DFT results

The reaction Ru(PhEt)(Et-chd) → Ru(PhEt)* + Et-chd (Ru(PhEt)(Et-chd) = (1-ethyl-1,4-cyclohexadiene)(ethylbenzene)ruthenium) on methylated amorphous SiO2 with 2.8 Si-CH3/nm² and 1.4 OH/nm² (model of SiOCH) (1.45 nm² periodic slab, gas held at 10 Pa) was studied in transition-state theory on rev-vdW-DF2//r2SCAN+rVV10 (remark: this method missed its lab check on sticking probabilities; a lower path may exist; an upper limit; from a constrained structure, not a true saddle; one patch of a glass that a learned potential made; the slab may have a lower form; with estimated vibrations), where its Arrhenius activation energy at 250 °C, relative to the adsorbed state equals 1.89 eV, its decadic logarithm of the rate coefficient in s⁻¹ for reaction out of the adsorbed state at 250 °C equals -6.2 and its log10 of the fraction of impinging molecules that react at 250 °C equals -18.3.